DFT results

r2SCAN+rVV10 run on tetragonal BiCaSe₂F (#129) finished: shortest Ca–F bond length = 2.38 Å, shortest Bi–Se bond length = 2.63 Å
r2SCAN meta-GGA run on rhombohedral Ga₆RhNiBa₂ (#166) finished: heat of formation = -0.53 eV per atom